| crystal | space group | theory | result | experiment |
|---|---|---|---|---|
| LiRh5In4 | C2/m | DFT-PBEsol | V/N 15.6 Å^3/atom | - |
| YLi₆N₃ | C2/m, #12 | DFT-HSE06 | calculated minimum direct band gap 2.88 eV; calculated E_g (with SOC) 2.88 eV; density 2.76 g/cm^3; ΔE vs. competing phases 41 meV/atom | - |
| Na3Sr2SbO6 | Fddd | DFT-r2SCAN | V/N 13.8 Å^3/atom | - |
| ThSbF | P6̄m2, #187 | r2SCAN+rVV10 | magnetization M 0.00 Bohr magnetons per atom | - |
| In₂CdSiN₄ | Pmn2₁, #31 | DD-RSH-CAM with spin-orbit coupling | offset of the lowest direct gap above the band gap calculated with DD-RSH-CAM 0.34 eV | - |
| SrB₄O₇ (strontium tetraborate) | Pmn2₁, #31 | DFT-r2SCAN | density 4.01 g/cm^3; ΔE vs. competing phases -24 meV/atom; cohesive energy 6.69 eV/atom | density = 4 g/cm³ |
| Sr₃CuO₆ | P2₁/c, #14 | r2SCAN+U+rVV10 | heat of formation -2.08 eV/atom | - |
| V₁₀KS₄ | P4/mmm, #123 | DFT-r2SCAN | mean surface energy of the equilibrium morphology 0.66 J/m²; area fraction of the dominant facet family in the Wulff shape 55 %; ECS flatness 2.69; elongation of the equilibrium morphology 1; 5 nm particle formation energy -0.564 eV/atom | - |